Calculated properties

Calculations on the gas-phase dissociative ionization e⁻ + Ta(NtBu)(NEt2)3 → Ta(NtBu)(NEt2)2⁺ (rearranged) + NEt2 + 2 e⁻ with r2SCAN-D4//ωB97X-D3(BJ) (remark: not checked against measurements) yield a thermochemical threshold at 0 K of 9.23 eV.
Calculations on an ordered monolayer of the phosphonic acid C11H25O4P (R-PO(OH)2 → RPO3H* + ½ H2, R = 11-hydroxyundecyl) on unmodified tungsten (110) with rev-vdW-DF2 (remark: this kind of calculation missed its lab check) yield a packing density with the lowest energy per molecule among 3.54, 4.04 and 4.72 of 4.72 molecules/nm².